compound, space group, system, method, result
Co₃Cu₂H₃, I4/mmm, "double counting: fixed, bands: r2scan, kelvin: 600", "r2SCAN+DMFT at 600 K with a fixed double counting, paramagnetic", paramagnetic DMFT band gap 0.0 eV
BeMnO₂, Pna2₁, "double counting: following, bands: pbesol, kelvin: 600", "PBEsol+DMFT at 600 K with no U on the anions, paramagnetic", paramagnetic DMFT band gap 2.4 eV; largest persistent on-site moment along one axis in the paramagnetic DMFT solution 4.75 Bohr magnetons; maximum instantaneous local moment along a single axis (DMFT) 4.77 Bohr magnetons
V₃Zn₂N, P4₁32, "double counting: fixed, bands: pbesol, kelvin: 600", "PBEsol+DMFT at 600 K with a fixed double counting, paramagnetic", paramagnetic DMFT band gap 0.0 eV; DMFT mass renormalization 1.30; DMFT Sommerfeld coefficient Cel/T per formula unit 5.7 mJ/(mol K²); largest persistent on-site moment along one axis in the paramagnetic DMFT solution 0.11 Bohr magnetons; maximum instantaneous local moment along a single axis (DMFT) 1.85 Bohr magnetons
AlTiMo3N6, P6322, "double counting: fixed, bands: r2scan, kelvin: 600", "r2SCAN+DMFT at 600 K with a fixed double counting, paramagnetic", paramagnetic DMFT band gap 0.0 eV; DMFT mass renormalization 1.11; DMFT Sommerfeld coefficient Cel/T per formula unit 12.0 mJ/(mol K²); largest persistent on-site moment along one axis in the paramagnetic DMFT solution 0.17 Bohr magnetons; maximum instantaneous local moment along a single axis (DMFT) 1.39 Bohr magnetons